Q: What does GGA-PBEsol give for TiHf2NbO8 (space group P2) (+0.75% uniaxial strain along [010])?
A: The volume per atom is 13 Å³ per atom.

Q: What does AM05 give for SnSi4C2Ge3 (space group Cm)?
A: The near-Fermi-level density of states (DOS, window half-width ≈ 0.2 eV) is 0.063 states/eV per atom.

Q: What does GGA-PBE give for Hf2ZrTiO8 (space group Pmm2)?
A: The calculated band gap is 3.4 eV.

Task: estimate the PBE+D3(BJ) result for the tungsten molybdenum sulfide WMoS4 (space group P-3m1) (ε_biax = +1.5% in the (0001) plane).
Answer: strain perpendicular to the (0001) plane -0.492 %

Task: estimate the GGA-PBE result for PtPb2 (space group I4/mcm).
Answer: near-Fermi-level density of states (DOS, window half-width ≈ 0.2 eV) 0.539 states/eV per atom

Task: estimate the MEAM (force field) result for MnFeNi6 (space group Cmmm).
Answer: GH 79.86 GPa and E_Hill 208.9 GPa

Q: What does MACE-MPA-0 (machine-learned potential) give for the scandium lead titanium oxide Sc2PbTiO6 (space group Pmn2_1)?
A: The frequency of the lowest Γ-point optical mode (negative values denote imaginary frequencies) is 65.84 1/cm.

Q: What does r²SCAN give for B2 ScAl (space group Pm-3m) (-1.5% biaxial strain in the (001) plane) (remark: doubtful: differences from other cells or methods may come from unequal k-meshes, smearings or other settings)?
A: The frequency of the lowest Γ-point optical mode (negative values denote imaginary frequencies) is 292.3 1/cm.

Q: What does PET-OMat-S (machine-learned potential) give for TiW4 (space group C2/m)?
A: The GH is 89.94 GPa, the E_Hill is 241.0 GPa, the isotropic Poisson ratio (VRH) is 0.340, the longitudinal wave speed cL in a polycrystal is 4.790 km/s, the transverse sound velocity vt of the polycrystalline aggregate is 2.360 km/s and the Debye temperature from elastic constants is 312.4 K.

Task: estimate the GGA-PBE result for InScSiGeO7 (space group P1).
Answer: volume per atom 13 Å³ per atom

Q: What does GGA-PBEsol give for CuAu-I ordered InGaAs2 (space group P-4m2) (remark: without LO-TO splitting)?
A: The highest Γ-point phonon frequency is 237 1/cm.

Task: estimate the PBE0@PBE result for a 2D sheet of SnGeS2.
Answer: calculated band gap 2.4 eV